| formula | space group | case | functional | remark | calculated bandgap energy [eV] | measured |
|---|---|---|---|---|---|---|
| Ba<sub>3</sub>ZrTi<sub>2</sub>O<sub>9</sub> | P4mm | at 10 GPa | rev-vdW-DF2 | - | 1.93 | - |
| BiAlSb2Te6 | R3m | +1.6% biaxial strain in the (0001) plane | r2SCAN+D3(BJ) | doubtful: the gap is so narrow that the bands may be crossed or inverted | 0.12 | - |
| KNiF3 | I4/mcm | - | PBEsol+U | not the ground state | 4.30 | KNiF3 (cubic perovskite, Pm-3m): band gap 6.2 eV (approximate value) |
| GeSiO4 | Pmma | - | HSE06 | - | 5.81 | - |
| InAlPSb | Pmm2 | -3% uniaxial strain along [001], other dimensions held | GW (G0W0 from LDA) | - | 0.68 | - |
| HfZrSe<sub>4</sub> | - | free-standing 2D crystal, +3% uniaxial strain along a shortest lattice vector, other dimensions held | HSE06 | - | 1.16 | - |
| Ga6P5As | P3m1 | +4.5% shear strain between [0001] and [1-100] | LDA | - | 0.91 | - |
| rhombohedral BaTiO<sub>3</sub> | - | -1% biaxial strain in the (0001) plane | revPBE | - | 2.76 | BaTiO3 (P4mm): band gap 3.2 eV (undoped) |
| Li<sub>3</sub>Zn<sub>2</sub>Bi<sub>2</sub> | C2/m | - | PBEsol | - | 0.00 | - |
| marcasite-type RuAs<sub>2</sub> | Pnnm | +1.6% biaxial strain in the (001) plane | HSE06@PBE | - | 0.96 | unstrained RuAs2 (Pnnm): optical gap 0.8 eV (powder, 295 K, approximate, diffuse reflectance) |
| Li3PS4 | I-42m | - | PBE | - | 2.77 | - |
| Sn<sub>2</sub>ZnO<sub>3</sub> | P4mm | - | LDA | - | 1.24 | - |
| HfTiSi<sub>4</sub> | Amm2 | +3.6% shear strain between [010] and [100] | PBE | - | 0.00 | - |
| WMoO<sub>6</sub> | Imma | +2.4% uniaxial strain along [001] | PBE | doubtful: the gap is so narrow that the bands may be crossed or inverted | 0.13 | - |
| defect chalcopyrite HgGa<sub>2</sub>S<sub>4</sub> | - | +2% uniaxial strain along [001], other dimensions held | HSE06@PBE | - | 2.64 | unstrained HgGa2S4 (I-4): band gap 2.84 eV (300 K, same data interpreted as direct gap, unpolarized, optical measurements) |
| LiAuRe<sub>2</sub>O<sub>8</sub> | I-4 | - | mBJ | - | 1.61 | - |